Computed values

HSE06 on r²SCAN geometries run on amorphous 1:2:1 indium-gallium-zinc oxide, O atom (bonded to 2 In and 1 Zn; 2.92 Å from the defect) at an O vacancy holding two H (charge +2; as one H on metal and a hydroxyl; the missing O was bonded to 1 Ga and 3 Zn; nearest metals Zn at 1.8 Å, Zn at 1.9 Å, Zn at 2.1 Å, Ga at 2.4 Å and In at 3.4 Å) (remark: such values missed their lab check; a learned potential made the glass) finished: ¹⁷O quadrupole coupling constant (C_Q) = 6.06 MHz
r²SCAN+rVV10 run on methylated a-SiO₂ (SiOCH model) with 2.8 Si-CH₃ and 1.4 OH per nm², reaction O-H* + HBpin → O-B(pin)* + H2 (HBpin = pinacolborane), lateral cell area: 1.45 nm² (remark: this method missed its lab check on barriers; one patch of a glass that a learned potential made; the slab may have a lower form) finished: barrier height measured from the adsorbed state = 1.68 eV, ETS relative to the separated reactants = 0.92 eV